{"compound": "VMoN₂", "space_group": "P3̄m1", "method": "r²SCAN", "ρλ figure of merit for basal-plane transport [10⁻¹⁶ Ω m²]": 6.476, "ρλ along the c-axis [10⁻¹⁶ Ω m²]": 8.943}
{"compound": "SrMgPdZn", "space_group": "R3m", "method": "r²SCAN", "ρλ figure of merit for basal-plane transport [10⁻¹⁶ Ω m²]": 10.87, "ρλ along the c-axis [10⁻¹⁶ Ω m²]": 23.42}